Computed values

GGA-PBEsol predicts that NaAgPbCdCl$_{6}$ (space group R3, no. 146) has an E$_{form}$ of -1.1 eV atom⁻¹.

HSE gives Ba3SrCa2S6 (space group Cm) an E$_{form}$ of -2.3 eV atom⁻¹.